crystal	space group	system	theory	electronic density of states near the Fermi level (within about 0.2 eV) [states/eV per atom]
rhombohedral Zr₃N	R3̄c	(112̄0) face, 14.0-Å-thick slab	HSE	0.568